hexagonal La2O3, Hf_{La}–O_{i}, charge 0, spin 1/2, about Cs symmetry, nucleus: La with 7 O at 2.37 to 2.72 Å, 2.42 Å from the atom with the most spin
functional: r2SCAN on HSE06 geometries
remark: this charge is never the stable one; the isotropic part lacks core polarization
¹³⁹La isotropic hyperfine coupling constant: 74.7 MHz
axial component T of the ¹³⁹La A-tensor (A∥ = a_iso + 2T): 22.6 MHz